Simulation summary

compound, system, functional, remark, result
a-SiCN:H with 21 at.% H (modeled as Si46N32C26H28), one Ne atom, PBE0-D3(BJ) on r²SCAN+rVV10 geometries, "not checked against measurements; the glass is a bond-switching model; in some cells the top is approximate, as no saddle converged, or counted from a lower form of the glass", "median percolation barrier for diffusion through 5 glass cells, each measured from its deepest site 1.05 eV"
AlN in non-crystalline form, one Ne atom, r²SCAN on r²SCAN+rVV10 geometries, not checked against measurements; a learned potential made the glass; in some cells counted from a lower form of the glass, "median percolation barrier for diffusion through 5 glass cells, each measured from its deepest site 2.78 eV"
organosilicate glass (SiCOH) with two methyl groups to three Si (modelled as Si27C18O45H54), one NO molecule, PBE0-D3(BJ) on r²SCAN+rVV10 geometries, "not checked against measurements; the glass is a bond-switching model; the search can miss sites where the gas takes an electron or reacts; in some cells one of the path's saddles is unconfirmed, so the barrier may be too low, or the top is approximate, as no saddle converged, or what the saddle joins is unconfirmed, or a structure isn't fully relaxed", "median percolation barrier for diffusion through 5 glass cells, each measured from its deepest site 0.35 eV"
Si44N62H26 model of a-SiN:H with 20% hydrogen content, one NO molecule, r²SCAN on r²SCAN+rVV10 geometries, "not checked against measurements; the glass is a bond-switching model; the search can miss sites where the gas takes an electron or reacts; for the intact gas, which may also react with the glass; in some cells the gas is partly an ion, which semilocal DFT favours, or the gas reacts beyond the saddle, or some of the gas's spin passes to the glass, or a lower site may be missing", "median percolation barrier for diffusion through 5 glass cells, each measured from its deepest site 1.76 eV"
Ga2O3 in non-crystalline form, one H2O molecule, r²SCAN+rVV10, "not checked against measurements; a learned potential made the glass; for the intact gas, which may also react with the glass; may be too low, as a cell with no path isn't counted; in some cells the gas reacts beyond the saddle, or one of the path's saddles is unconfirmed, so the barrier may be too low, or a lower site may be missing", "barrier to diffusion (highest point of the easiest path through the glass, relative to the lowest site, median from one cell) 2.61 eV; barrier to diffusion with zero-point energy (highest point of the easiest path through the glass, relative to the lowest site, median from one cell) 2.62 eV"
Al2SiO5 in non-crystalline form, one triplet O2 molecule, rev-vdW-DF2 on r²SCAN+rVV10 geometries, not checked against measurements; a learned potential made the glass; the search can miss sites where the gas takes an electron or reacts; in some cells counted from a lower form of the glass, "median percolation barrier for diffusion through 5 glass cells, each measured from its deepest site 2.25 eV"
Si4O5N2 in non-crystalline form, "one NO molecule, at one cell's bottleneck, in a ring of 8 Si, 3 N and 5 O atoms, centred 1.97 Å from the nearest atom of the undisturbed glass, closest contact O to O 2.41 Å", rev-vdW-DF2 on r²SCAN+rVV10 geometries, not checked against measurements; a learned potential made the glass; the search can miss sites where the gas takes an electron or reacts; a structure isn't fully relaxed, "bottleneck energy of the easiest diffusion path through the glass, relative to the most stable site 0.96 eV"
a-SiBCN containing 8 at.% H (Si28B24N54C8H10 cell), one Kr atom, r²SCAN+rVV10, not checked against measurements; the glass is a bond-switching model; in some cells counted from a lower form of the glass, "median percolation barrier for diffusion through 5 glass cells, each measured from its deepest site 2.49 eV; diffusion activation barrier ED with zero-point vibrational energy (deepest well to the highest point on the easiest path through the amorphous matrix, median for 5 cells) 2.50 eV"